Simulation summary

In_1 on Cu(100)
functional: PBEsol
remark: the same calculation in r2SCAN+rVV10 missed its lab check on metal adatoms
adsorption energy referenced to the isolated gas-phase atom (negative if bound): -3.128 eV